Simulation summary

We ran DFT-PBEsol on a neutral H interstitial (H(i)) in BWO (P4_2/mnm) (36-atom cell) and found that its total magnetization of the cell is 1 μB and its maximum atom-resolved spin moment is 0.595 μB. When a neutral O vacancy defect (Vac(O)) (site 2 of 3) in LiSc2RuO6 (P2_1/c) (40-atom cell) is calculated with M06-SX (remark: not the ground state), the theoretical largest eigenvalue gap in the neighborhood of the Fermi level is 1.609 eV, the theoretical HOMO-LUMO gap is 1.609 eV, the total magnetization of the cell is 10 μB and the maximum atom-resolved spin moment is 2.248 μB. When a Bi dopant on a Mg site (Bi(Mg)) (site 1 of 2) in Mg3Pb5S8 (Amm2) (1 in 6) is calculated with mBEEF, the theoretical largest eigenvalue gap in the neighborhood of the Fermi level is 1.296 eV and the theoretical HOMO-LUMO gap is 0.000 eV. When ordered ZnSe0.125Te0.875 (Cm) is calculated with evGW@r²SCAN, the theoretical largest eigenvalue gap in the neighborhood of the Fermi level is 2.284 eV and the theoretical HOMO-LUMO gap is 2.284 eV. We ran DFT-HSE06 on a (001)-oriented surface of ordered Zr0.5Ti0.5N (I4_1/amd) (4.4 Å film) and found that its theoretical band gap is 0.0 eV. When Mg4Rh7As6 (Im-3m) is calculated with DFT-HSE06, the electronic density of states near the Fermi level (within about 0.4 eV) is 0.254 states/eV per atom. When a (110)-oriented surface of disilicon carbide (I4_1/amd) (6.9 Å film) is calculated with non-SCC DFTB (tight binding), the surface formation energy is 1.8 J/m². When a Ga dopant on a Zn site (Ga(Zn)) in ordered Cd0.75Zn0.25S0.75Te0.25 (P3m1) (1 in 4) is calculated with HSEsol, the theoretical HOMO-LUMO gap is 0.000 eV.